Calculated properties

Q: What does DFT-LDA give for the (110) facet of tetragonal ordered PbTe0.5S0.5 (P4/mmm, No. 123) (6.3 Å slab)?
A: The calculated E_gap is 0.74 eV.

Task: estimate the r2SCAN+rVV10 result for the (11-20) facet of hexagonal PtAu (P-6m2, No. 187) (9.7 Å slab).
Answer: calculated E_gap 0.00 eV
Experimentally, bulk Au0.5Pt0.5 (alloy) has a band gap of 0 eV (metallic, no gap).

Task: estimate the GGA-PBEsol result for orthorhombic Cd3TeS2 (Cmc21, No. 36).
Answer: formation energy -0.53 eV atom⁻¹

Task: estimate the r²SCAN result for the neutral Va(Nb) defect in trigonal NbVC (P3m1, No. 156) (27-atom simulation cell).
Answer: D(E) averaged from about 0.4 eV below to about 0.4 eV above EF 0.551 states/eV per atom

Task: estimate the GGA-PBEsol result for the (11-20) facet of trigonal Pt2SSeTe2 (P3m1, No. 156) (3.9 Å slab).
Answer: mean nearest-neighbor separation 2.434 Å, separation of the film's two opposite outermost atomic planes 2.997 Å and shortest interatomic distance d_min 2.306 Å

Task: estimate the HSEsol result for rhombohedral CaTlScN2 (R3m, No. 160).
Answer: calculated E_gap 2.61 eV

Task: estimate the PET-MAD-S 1.6+D3(BJ) (machine-learned potential) result for the Br(S) defect (site 2 of 2) in rhombohedral Zr3S2Se4 (R3, No. 146) (substituted fraction x = 1/8).
Answer: substitutional energy -0.37 eV

Task: estimate the PBE+D3(BJ) result for a sheet of trigonal ZrSSe (P-3m1, No. 164) (4 ML).
Answer: energy of cleavage 0.49 J m-2

Q: What does GGA-PBEsol give for the neutral Co(Si) defect (next to 3 Co, 1 Ni and 6 Si) in trigonal CoNi2Si6 (P-3m1, No. 164) (36-atom simulation cell)?
A: The D(E) averaged from about 0.4 eV below to about 0.4 eV above EF is 0.305 states/eV per atom, the DOS spin polarization near EF is -10.19 %, the total spin magnetic moment of the cell is 1.578 μ_B and the maximum site-projected spin moment is 1.121 μ_B.

Q: What does PBEsol+D3 give for KLiBi2O6 (R32)?
A: The highest phonon frequency at q = 0 for the cell used in the calculation is 627.6 cm^-1.

Task: estimate the PET-OMAD-S (machine-learned potential) result for the As(Bi) defect in trigonal BaMg2Bi2 (P-3m1, No. 164) (substituted fraction x = 1/12).
Answer: substitutional energy -0.57 eV

Q: What does MS2 give for orthorhombic NaAgSc2TeSe3 (Pmmm, No. 47)?
A: The calculated E_gap is 0.00 eV.